DFT results

According to r²SCAN, a Ga atom (neighbours O at 1.83, 1.83 and 1.84 Å; nearest metal Zn at 2.91 Å; 1.91 Å from the defect) at an O vacancy (charge +1; the missing O was bonded to 3 Ga and 1 Zn; nearest metals Ga at 1.7 Å, Ga at 1.9 Å, Ga at 2.3 Å, Zn at 2.4 Å and Ga at 3.1 Å) in amorphous Ga-Zn oxide (Ga:Zn = 1:2) (remark: not checked against measurements; a learned potential made the glass; this method's Ga and In couplings were 30 to 70% too small in two measured radicals; the isotropic part lacks core polarization; this form is never the stable one in HSE06) has a ⁶⁹Ga isotropic HFC constant of 399 MHz, a smallest-magnitude principal value of the ⁶⁹Ga hyperfine tensor of 358 MHz, an intermediate-magnitude ⁶⁹Ga A-tensor principal component of 360 MHz and a largest-magnitude principal value of the ⁶⁹Ga hyperfine tensor of 478 MHz.
At the LAK on r2SCAN geometries level, a Ga atom (neighbours O at 1.83, 1.85, 1.90, 1.99 and 2.08 Å; nearest metal Ga at 2.69 Å; 4.86 Å from the defect) at an O vacancy holding one H (charge 0; as H on metal; the missing O was bonded to 3 Ga; nearest metals Ga at 1.9 Å, Ga at 2.1 Å, Ga at 2.1 Å, Ga at 3.1 Å and Ga at 3.6 Å) in amorphous Ga2O3 (remark: not checked against measurements; a learned potential made the glass; the isotropic part lacks core polarization; this form is never the stable one in HSE06) shows a ⁶⁹Ga isotropic HFC constant of 130 MHz, a smallest-magnitude principal value of the ⁶⁹Ga hyperfine tensor of 126 MHz, an intermediate-magnitude ⁶⁹Ga A-tensor principal component of 126 MHz and a largest-magnitude principal value of the ⁶⁹Ga hyperfine tensor of 137 MHz.
At the HSE06 on r2SCAN geometries level, a Ga atom (neighbours O at 1.85, 1.92 and 1.94 Å; nearest metal Ga at 2.99 Å; 3.69 Å from the defect) with the most spin in its sphere at an O vacancy holding one H (charge 0; as H on metal; the missing O was bonded to 1 In and 2 Ga; nearest metals Ga at 1.8 Å, Ga at 2.2 Å, In at 2.4 Å, In at 3.2 Å and In at 3.7 Å) in a-InGaZnO₄ (cooling rate 3 K/ps) (remark: not checked against measurements; a learned potential made the glass; it may ionize in a larger cell; this method's Ga and In couplings were 30 to 70% too small in two measured radicals; the isotropic part lacks core polarization; this form is never the stable one in HSE06) shows a ⁶⁹Ga isotropic HFC constant of 4167 MHz, a smallest-magnitude principal value of the ⁶⁹Ga hyperfine tensor of 4100 MHz, an intermediate-magnitude ⁶⁹Ga A-tensor principal component of 4102 MHz and a largest-magnitude principal value of the ⁶⁹Ga hyperfine tensor of 4299 MHz.
At the LAK on r2SCAN geometries level, a Ga atom (neighbours O at 1.77, 1.80 and 1.83 Å; nearest metal Ga at 3.09 Å; 1.73 Å from the defect) at an O vacancy (charge +1; the missing O was bonded to 2 Ga and 1 Zn; nearest metals Ga at 1.7 Å, Ga at 1.7 Å, Zn at 2.1 Å, Zn at 3.6 Å and Zn at 3.8 Å) in amorphous GaZnO_x (Ga/Zn = 2/1) (remark: not checked against measurements; a learned potential made the glass; the isotropic part lacks core polarization; this form is never the stable one in HSE06) shows a ⁶⁹Ga isotropic HFC constant of 308 MHz, a smallest-magnitude principal value of the ⁶⁹Ga hyperfine tensor of 269 MHz, an intermediate-magnitude ⁶⁹Ga A-tensor principal component of 273 MHz and a largest-magnitude principal value of the ⁶⁹Ga hyperfine tensor of 382 MHz.
According to LAK on r2SCAN geometries, a Ga atom (neighbours O at 1.84, 1.86 and 1.90 Å; nearest metal Zn at 3.14 Å; 1.94 Å from the defect) with the most spin in its sphere at an O vacancy holding one H (charge 0; as H on metal; the missing O was bonded to 1 In, 1 Ga and 2 Zn; nearest metals Zn at 1.8 Å, Ga at 1.9 Å, Zn at 2.1 Å, In at 2.6 Å and Zn at 3.3 Å) in In-Ga-Zn oxide (amorphous, 4:2:3 metal atomic ratio) (remark: not checked against measurements; a learned potential made the glass; it may ionize in a larger cell; the isotropic part lacks core polarization; this form is never the stable one in HSE06) has a ⁶⁹Ga isotropic HFC constant of 2515 MHz, a smallest-magnitude principal value of the ⁶⁹Ga hyperfine tensor of 2450 MHz, an intermediate-magnitude ⁶⁹Ga A-tensor principal component of 2451 MHz and a largest-magnitude principal value of the ⁶⁹Ga hyperfine tensor of 2645 MHz.
At the HSE06 on r2SCAN geometries level, a Ga atom (neighbours O at 1.83, 1.85, 1.88 and 1.91 Å; nearest metal Zn at 3.17 Å; 4.55 Å from the defect) at an O vacancy holding one H (charge 0; as H on metal; the missing O was bonded to 2 Ga and 1 Zn; nearest metals Ga at 1.5 Å, Zn at 2.0 Å, In at 3.0 Å, Zn at 3.2 Å and Zn at 3.3 Å) in amorphous In-Ga-Zn oxide (In:Ga:Zn = 1:1:2) (remark: not checked against measurements; a learned potential made the glass; this method's Ga and In couplings were 30 to 70% too small in two measured radicals; the isotropic part lacks core polarization; this form is never the stable one in HSE06) shows a ⁶⁹Ga isotropic HFC constant of 115 MHz, a smallest-magnitude principal value of the ⁶⁹Ga hyperfine tensor of 111 MHz, an intermediate-magnitude ⁶⁹Ga A-tensor principal component of 111 MHz and a largest-magnitude principal value of the ⁶⁹Ga hyperfine tensor of 123 MHz.
According to LAK on r2SCAN geometries, a Ga atom (neighbours O at 1.81, 1.82, 1.84 and 1.92 Å; nearest metal Ga at 2.95 Å; 2.69 Å from the defect) at an O vacancy with two H 3.8 and 4.0 Å away (charge +1; as unbonded H and H on metal; the missing O was bonded to 3 Ga; the metals nearest to the vacant site are Ga at 1.7 Å, Ga at 2.1 Å, Ga at 2.5 Å, Ga at 3.0 Å and Ga at 3.4 Å) in amorphous GaZnO_x (Ga/Zn = 5/1) (remark: a learned potential made the glass; the isotropic part lacks core polarization; this form is never the stable one in HSE06) has a ⁶⁹Ga isotropic HFC constant of -36.1 MHz, a smallest-magnitude principal value of the ⁶⁹Ga hyperfine tensor of -35.0 MHz, an intermediate-magnitude ⁶⁹Ga A-tensor principal component of -36.4 MHz and a largest-magnitude principal value of the ⁶⁹Ga hyperfine tensor of -36.9 MHz.
According to LAK on r2SCAN geometries, the metal with the most spin at an O vacancy holding one H (charge 0; with one electron trapped on metals) in amorphous In-Ga-Zn oxide (In:Ga:Zn = 1:1:4) (remark: not checked against measurements; a learned potential made the glass; the isotropic part lacks core polarization; such forms are almost never the stable ones; some sites may ionize in a larger cell; some sites have a separate and much higher structure than the next lower charge's) has a highest isotropic ⁶⁹Ga hyperfine coupling constant among 5 sites where that is Ga of 2938 MHz and a 1σ spread of ⁶⁹Ga A_iso over 5 sites where that metal is Ga of 655 MHz.
According to r²SCAN, a Ga atom (neighbours O at 1.80, 1.83 and 1.84 Å; H at 1.74 Å; nearest metal Zn at 2.93 Å; 1.74 Å from the defect) at an O vacancy holding one H (charge 0; as H on metal; the missing O was bonded to 2 Ga and 2 Zn; nearest metals Zn at 2.0 Å, Zn at 2.1 Å, Ga at 2.1 Å, Ga at 2.3 Å and Zn at 3.1 Å) in In-Ga-Zn oxide (amorphous, 1:3:6 metal atomic ratio) (remark: not checked against measurements; a learned potential made the glass; this method's Ga and In couplings were 30 to 70% too small in two measured radicals; the isotropic part lacks core polarization; this form is never the stable one in HSE06) has a ⁶⁹Ga isotropic HFC constant of 57.8 MHz, a smallest-magnitude principal value of the ⁶⁹Ga hyperfine tensor of 51.3 MHz, an intermediate-magnitude ⁶⁹Ga A-tensor principal component of 51.6 MHz and a largest-magnitude principal value of the ⁶⁹Ga hyperfine tensor of 70.6 MHz.
At the HSE06 on r2SCAN geometries level, a Ga atom (neighbours O at 1.94, 1.94, 2.00 and 2.09 Å; nearest metal Zn at 2.90 Å; 1.97 Å from the defect) with the most spin in its sphere at an O vacancy with two H 2.4 and 2.7 Å away (charge +1; as H2; the missing O was bonded to 1 In, 1 Ga and 1 Zn; the metals nearest to the vacant site are Ga at 2.0 Å, Zn at 2.0 Å, In at 2.9 Å, Ga at 3.1 Å and Ga at 3.2 Å) in In-Ga-Zn oxide (amorphous, 1:2:1 metal atomic ratio) (remark: not checked against measurements; a learned potential made the glass; this method's Ga and In couplings were 30 to 70% too small in two measured radicals; the isotropic part lacks core polarization; this form is never the stable one in HSE06) shows a ⁶⁹Ga isotropic HFC constant of 2105 MHz, a smallest-magnitude principal value of the ⁶⁹Ga hyperfine tensor of 2033 MHz, an intermediate-magnitude ⁶⁹Ga A-tensor principal component of 2034 MHz and a largest-magnitude principal value of the ⁶⁹Ga hyperfine tensor of 2247 MHz.
At the LAK on r2SCAN geometries level, a Ga atom (neighbours O at 1.84 and 1.92 Å; H at 1.63 Å; nearest metal In at 2.88 Å; 1.63 Å from the defect) with the most spin in its sphere at an O vacancy holding one H (charge 0; as H on metal; the missing O was bonded to 3 In and 1 Ga; nearest metals Ga at 1.7 Å, In at 2.2 Å, In at 2.7 Å, In at 2.8 Å and Ga at 3.5 Å) in amorphous InGaO_x (In/Ga = 1/1) (remark: not checked against measurements; a learned potential made the glass; the isotropic part lacks core polarization; this form is never the stable one in HSE06) shows a ⁶⁹Ga isotropic HFC constant of 2342 MHz, a smallest-magnitude principal value of the ⁶⁹Ga hyperfine tensor of 2257 MHz, an intermediate-magnitude ⁶⁹Ga A-tensor principal component of 2262 MHz and a largest-magnitude principal value of the ⁶⁹Ga hyperfine tensor of 2508 MHz.